With SevenNet-l3i5 (machine-learned potential), we obtain for NbTaC2 in P4/mmm, tetragonal a stiffness matrix element C44 of 117.5 GPa. Calculations on TaNbRh6 in P4/mmm, tetragonal with PET-OMat-S (machine-learned potential) yield a stiffness matrix element C44 of 179.9 GPa, a ν_VRH of 0.258, a longitudinal wave speed cL in a polycrystal of 5.901 km s⁻¹, a polycrystalline transverse sound velocity of 3.370 km s⁻¹ and an elastic Debye temperature θD of 454.3 K. With SevenNet-l3i5 (machine-learned potential), we obtain for Hf6BiSb in P-6m2 a stiffness matrix element C44 of 12.18 GPa. With PET-OMat-S (machine-learned potential), we obtain for TaWCo6 in P-6m2 a stiffness matrix element C44 of 109.2 GPa.